First-principles data

compound & space group & theory & net magnetic moment μ [μ_B/atom] \\
\hline
B8 iron(II) oxide & P63/mmc & PBEsol & 0.00 \\